First-principles data

Task: estimate the DFT-HSE06 result for a vacancy of O next to a vacancy of O in monoclinic HfO2 in P21/c (in its lowest form at each charge) (remark: the supercell may bias an open shell's anisotropy; not checked against measurements).
Answer: linear strain dependence of the formation energy under in-plane biaxial tension on (001), defect charge +1, Fermi level pinned at the valence band edge 43 meV/% and ∂E$_{form}$/∂ε for [100] uniaxial loading with free lateral relaxation, tensile strain positive, charge +1, Fermi energy at the VBM 31 meV/%

Task: estimate the r2SCAN+rVV10 result for OH on an outer site of N in free-standing monolayer MoSi2N4 (remark: such values missed their lab check).
Answer: (+1/0) thermodynamic transition level above the valence band edge -0.16 eV, (+1/0) thermodynamic transition level below the conduction band edge 2.06 eV and Fermi-level position of the +1/0 charge-state transition, with the vacuum level as zero -5.63 eV

Task: estimate the detailed balance with unit sticking on rev-vdW-DF2 result for CH$_3$NCH$_2$ on a NiSi(010) surface terminated by both Ni and Si atoms (indexed with b < a < c) (remark: this method missed its lab check on binding energies).
Answer: log10 of the desorption rate constant in s⁻¹ at 200 °C -7.0, log10 of the desorption rate constant in s⁻¹ at 300 °C -2.6 and log10 of the desorption rate constant in s⁻¹ at 400 °C 0.4

Task: estimate the harmonic transition-state theory on rev-vdW-DF2 result for formation of cyclo[CCCH$_2$CH$_2$CHCHCHCH$_2$]* and H* from cyclo[CCH$_2$CH$_2$CHCHCHCH$_2$CH]* on the Rh(211) facet (remark: this method missed its lab check on barriers).
Answer: log10 of the forward rate constant in s⁻¹ at 200 °C 10.1, log10 of the forward rate constant in s⁻¹ at 300 °C 10.6, log10 of the forward rate constant in s⁻¹ at 400 °C 11.0 and lg(k$_{rev}$/s⁻¹) at 300 °C, site-normalised, unit coverages 4.4

Task: estimate the transition-state theory on RPBE with r2SCAN+rVV10's prefactor result for an isolated Ru adatom on Cu(100) with 25% Zn in the top layer (remark: not checked against measurements; the added element's arrangement is assumed).
Answer: hopping rate per path in the easiest direction at 25 °C 0.0088 s⁻¹, hopping rate per path in the easiest direction at 100 °C 7.7 s⁻¹, hopping rate per path in the easiest direction at 250 °C 17000 s⁻¹ and hopping rate per path in the easiest direction at 400 °C 1.3e+06 s⁻¹

Task: estimate the r2SCAN+rVV10 result for a CuInP$_2$S$_6$ monolayer (CuInP$_2$S$_6$-type) (biaxial strain: +1%, relaxed, initial structure: polar, dipole: up) (remark: not checked against measurements).
Answer: VBM at Γ relative to the vacuum level above -6.058 eV and vacuum-aligned CBM at the Gamma point (top-side vacuum reference) -4.066 eV

Task: estimate the HSE06-D3(BJ) on r2SCAN+rVV10 geometries result for a bilayer of WSSe (S-W-Se from the bottom) on MoSSe (S-Mo-Se from the bottom) in AbA AcA stacking (sites lettered from the bottom, anions in capitals, strained to a common lattice) (remark: not checked against measurements; sensitive to the layer spacing, which this method didn't relax).
Answer: energy relative to AbA BaB stacking 124.78 meV per unit cell

Task: estimate the LAK on r2SCAN geometries result for germanium (space group Fd-3m) substitutionally doped with silicon to 6.8×10²⁰ atoms/cm³ (1.56 atomic percent) (neutral dopants in a periodic supercell, undoped r2SCAN lattice parameters, without SOC, CBM taken at L) (remark: not checked against measurements).
Answer: dopant scattering strength for electrons 0.02 eV from the band edge at scattering vector 0.96 Å⁻¹, as rms matrix element times cell volume 15 eV Å³

Q: What does DFT-r2SCAN give for an O atom (neighbours Ga at 1.88 Å (which has 4 O), Ga at 1.98 Å (4 O), Ga at 2.05 Å (5 O), Zn at 2.15 Å (4 O); 3.74 Å from the defect) at an O vacancy holding one H (charge -1; as H on metal; the missing O was bonded to 3 Ga; nearest metals Ga at 1.3 Å, Ga at 2.0 Å, Ga at 2.4 Å, Ga at 3.0 Å and Ga at 3.5 Å) in amorphous GaZnO_x (Ga/Zn = 5/1) (remark: not checked against measurements; a learned potential made the glass; metals trap two of the electrons, and in HSE06 such forms are almost never as stable as charge +1; without the cell's charged background, about 0.2 eV higher per unit of positive charge; with the core hole its sign may differ)?
A: The ΔE$_B$(O 1s, initial state) with respect to the pristine-film O average is 0.50 eV and the O 1s binding energy shift in the initial-state approximation, relative to the same atom without the defect is 0.59 eV.

Task: estimate the ωB97M-V//ωB97X-D3(BJ) result for the removal of OH from gaseous TaF$_4$(OH) to leave TaF$_4$ (remark: not checked against measurements).
Answer: energy required to break the bond at T = 0 K 4.97 eV

Q: What does DFT-PBEsol give for the Σ79 (11 1 6)[11-2] symmetric tilt grain boundary in bcc Mo (remark: not checked against measurements)?
A: The work of separation is 4.67 J/m^2.

Task: estimate the DFT-HSE06 result for the (v$_{\mathrm{Si}}$ + P$_{\mathrm{Si}}$) complex in 4H-SiC (4H polytype, charge 0, spin 3/2, on the hexagonal site of Si and the quasi-cubic site of Si, about Cs symmetry, nucleus: Si with 4 C at 1.83 to 1.92 Å, 4.92 Å from the atom with the most spin, mean of 2 alike) (remark: the isotropic part lacks core polarization).
Answer: ²⁹Si HFC A$_{xx}$ (principal value of smallest magnitude) 9.15 MHz, ²⁹Si principal hyperfine coupling constant (intermediate in magnitude) 9.43 MHz and ²⁹Si HF tensor principal value A$_{ii}$ (largest in magnitude) 9.79 MHz

Task: estimate the scalar-relativistic r2SCAN result for an isolated O⁰–K⁰ atom pair (lowest electronic state found, positive when K carries the partial positive charge).
Answer: permanent dipole moment (PDM) at R = 0.1 Å 2.74 D, permanent dipole moment (PDM) at R = 0.125 Å 2.28 D, permanent dipole moment (PDM) at R = 0.15 Å 1.89 D, permanent dipole moment (PDM) at R = 0.2 Å 1.40 D, permanent dipole moment (PDM) at R = 0.25 Å 1.10 D and permanent dipole moment (PDM) at R = 0.3 Å 0.73 D

Q: What does scalar-relativistic LDA give for an isolated Ca⁰–Hf⁰ atom pair (lowest-energy electronic solution found, head-on encounter, energy as E$_{CM}$) (remark: not checked against measurements)?
A: The apsis of the collision at 300 eV is 0.834 Å, the apsis of the collision at 1000 eV is 0.604 Å and the apsis of the collision at 3000 eV is 0.4308 Å.

Task: estimate the HISS + transition-state theory with a kT/h prefactor result for an As_2O≡Ga• centre near the interface of Al$_2$O$_3$ on Ga-terminated GaAs(001) (0.8 Å into the GaAs from interface 1, the upper cation-terminated (001) face of GaAs against Al2O3, total charge +1, reaction: Ga-H + H in a bond of the channel → bare Ga + H2) (remark: one path at one site in one model; the bonds that change differ from those named; the reactants have a lower arrangement; not checked against measurements).
Answer: lg(k$_f$/s⁻¹), ZPE-corrected, at 125 °C -0.8 and lg(k$_f$/s⁻¹), ZPE-corrected, at 400 °C 5.1

Q: What does HSE06 on r2SCAN geometries give for an O atom (bonded to 2 In and 1 Zn at 1.97 to 2.21 Å) in amorphous InZnO_x (In/Zn = 2/1) (non-defective cell, melt-quench realization 2) (remark: such values missed their lab check; a learned potential made the glass)?
A: The NQCC C_Q for ¹⁷O is 2.59 MHz.

Q: What does r2SCAN with semicore states give for an In atom (bonded to 4 O at 1.98 to 2.12 Å) in amorphous InGaO_x (In/Ga = 3/1) (non-defective cell, melt-quench realization 2) (remark: such values missed their lab check, which had only other elements; a learned potential made the glass)?
A: The QCC C_Q for In-115 is -348 MHz.

Q: What does HISS give for dangling bond on a silicon atom with two nitrogen and one oxygen nearest neighbors, in the vicinity of the Si$_2$N$_2$O/Si(001) interface (3.4 Å into the amorphous Si2N2O from interface 2, total charge 0, reaction: Si• + H2O → Si-OH + H) (remark: one path at one site in one model; the bonds that change differ from those named; the released atom ends up bonded, not free; not checked against measurements)?
A: The ΔE$_{TS}$ vs. DB⁰ + H$_2$O(g) is 1.55 eV.

Task: estimate the DFT-PBEsol result for Y-doped wurtzite GaN with Y on 16.7% of cation sites ((0001) film, +1% biaxial strain, one Ga$_{40}$Y$_8$N$_{48}$ SQS, lowest-barrier unconstrained switching path found, 48 f.u.) (remark: not checked against measurements).
Answer: energy barrier to polarisation reversal, ΔE$_b$ 81.7 meV per formula unit

Q: What does binary-encounter-Bethe (BEB) theory on Hartree-Fock orbitals with an ωB97M-V threshold give for gaseous SnMe2Et (name: ethyldimethyltin) (remark: not checked against measurements)?
A: The peak value of the total electron ionisation cross-section Q$_{ion}$ is 16.0 Å² and the electron impact energy at maximum σ$_{ion}$ is 66 eV.

Q: What does DFT-r2SCAN give for a Zn atom (neighbours O at 1.89, 1.90 and 1.98 Å; nearest metal Ga at 2.71 Å; 2.4 Å from the defect) at an O vacancy (charge +2; the missing O was bonded to 1 Ga and 3 Zn; nearest metals Zn at 1.9 Å, Zn at 2.4 Å, Ga at 2.8 Å, Zn at 3.0 Å and Zn at 3.1 Å) in amorphous phase of In-Ga-Zn-O with 1:3:6 cation stoichiometry (remark: such values missed their lab check; a learned potential made the glass)?
A: The nuclear quadrupole coupling constant C_Q of ⁶⁷Zn is 47.4 MHz and the η (EFG) is 0.44.

Q: What does DFT-PBEsol give for N$_{\mathrm{i}}$ in Al$_3$Li in Pm-3m (remark: not checked against measurements; may not be converged with the cell's size)?
A: The formation energy relative to the most stable N site in the extreme Al-rich limit, where a native defect has zero formation energy is 0.00 eV, the formation energy relative to the most stable N site in the extreme Li-rich limit, where a native defect has zero formation energy is 0.00 eV and the formation energy relative to the most stable N site, at the midpoint of the chemical potential range is 0.00 eV.

Q: What does HSE06 on r2SCAN geometries give for 3C-SiC:Bi (F-43m, [Bi] = 1.5×10²¹ cm⁻³, 3.12% of C sites) (periodic dopants in the neutral charge state, lattice vectors of the r2SCAN-relaxed undoped host, spin-orbit effects omitted) (remark: not checked against measurements)?
A: The electron Fermi energy (E$_F$ − E$_c$) from the unperturbed host band structure at the same carrier concentration is 0.658 eV and the DOS(E$_F$) of the pristine host under equivalent rigid-band electron doping is 3.9e+21 per eV per cm³.

Task: estimate the DFT-PBEsol result for wurtzite Al0.67Sc0.33N with Si on 12.5% of the cation sites and compensating vacancies on 4.17% of the cation sites (stress-free, one quasi-random Al24Sc16Si6N48 cell, uniform polarization reversal through the layered hexagonal structure) (remark: not checked against measurements).
Answer: energy barrier to polarisation reversal, ΔE$_b$ 87.4 meV per formula unit, energy offset of the reversed-polarization state from the starting state, without dopant migration -3.2 meV per formula unit and ½ΔP on switching, c-axis component 108.2 μC cm⁻²

Task: estimate the DFT-r2SCAN result for a Ga atom (bonded to 4 O; 3.61 Å from the defect) at interstitial H (charge -1; as H on metal; nearest metals Ga at 1.5 Å, Ga at 3.6 Å, Ga at 3.6 Å and Zn at 3.9 Å) in a-InGaZnO$_4$ (low density, 4.75 g/cc) (remark: such values missed their lab check; a learned potential made the glass; usually not the lowest form at this charge).
Answer: ⁷¹Ga quadrupole coupling C_Q (eQV_zz/h) 9.8 MHz and η (EFG) 0.73

Task: estimate the HSE06 ΔSCF result for an O atom (bonded to 1 H at 0.97 Å and 3 Al at 1.91 to 1.98 Å; bonded to the added H; 1.8 Å into the amorphous Al2O3 from the interface) at interstitial H (charge +1; 1.1 Å into the amorphous Al2O3 from the interface) in a stack of amorphous Al$_2$O$_3$/amorphous InGaZn$_4$O$_7$ heterostructure (remark: atoms' shifts narrowly missed their lab check; one small model of the interface).
Answer: ΔBE (O 1s, same atom, with defect minus without) 3.23 eV

Q: What does rev-vdW-DF2 give for gaseous Ca(C9H10BN6)2 (C9H10BN6 has SMILES c1cnn([BH-](n2cccn2)n2cccn2)c1) (from the crystal with space group P21/c, 4 formula units per primitive cell, hypothetical packing copied from the Sr analogue)?
A: The permanent electric dipole moment (μ) is 0.00 D and the d$_{avg}$(Ca–N) is 2.450 Å.

Q: What does r2SCAN+rVV10 give for a free-standing (001) film of 6 cation layers cut from θ (C2/m) Al2O3 (indexed on a 11.8 × 2.9 × 5.6 Å cell, 2×1 cell, with 1 H2O taken up on each face per 34 Å² cell) (remark: not checked against measurements)?
A: The diagonal component of the surface stress tensor along the 5.81 Å cell edge (tension positive) is 4.02 N/m, the diagonal component of the surface stress tensor perpendicular to the 5.81 Å lattice vector (tension taken as positive) is -1.64 N/m and the shear surface stress along the 5.81 Å cell edge (absolute value) is 0.10 N/m.

Task: estimate the PBE0-D3(BJ)//ωB97X-D3(BJ) result for the electron-induced dipolar dissociation of gaseous CrF$_3$ into F⁻ and CrF$_2$⁺ (remark: not checked against measurements).
Answer: E$_{th}$ (thermochemical, 0 K) 11.09 eV

Q: What does DFT-HSE06 give for v$_{\mathrm{Si}}$ in beta-Si$_3$N$_4$ (charge 0, spin 1, about Cs symmetry, nucleus: N with 3 Si at 1.73 to 1.74 Å, 2.73 Å from the atom with the most spin, mean of 2 alike)?
A: The local p-channel spin population (PAW-sphere projection) is 0.026 electrons.

Task: estimate the HSE06 ΔSCF on r2SCAN+rVV10 geometries result for an N atom (in a molecule with no bond to the surface; bonded to 2 C and Si; accepting an H bond from O) of intact adsorbed SiMe3(NMe2) on α-cristobalite SiO$_2$(101) with 4.9 Q³ silanols/nm² (adsorbed at a surface density of 0.61 × 10¹⁴ per cm²) (remark: not checked against measurements).
Answer: ΔE$_B$(N 1s) relative to N bound to one Si and 2 C in gaseous (CH3)3SiN(CH3)2 0.63 eV

Task: estimate the ωB97X-D3(BJ) result for the transition state of the gas-phase reaction HCl + Si(OH)3(Si(OH)3) → SiH(OH)3 + SiCl(OH)3 (singlet path; second reactant: a molecular model of an oxygen vacancy, which is an Si-Si bond; surface modeled: silica).
Answer: Si-Cl distance (forming bond) 3.01 Å and Si–Cl Mayer bond order (forming bond) 0.18